Zr at the Σ13 (431) symmetric tilt grain boundary about [-111] in bcc Mo, one impurity atom per 1.01 nm² by r²SCAN (remark: not checked against measurements) -> FS segregation energy with the solute staying at the site exposed by cleavage, substitutional site in bulk Mo as zero (negative = bound) -1.01 eV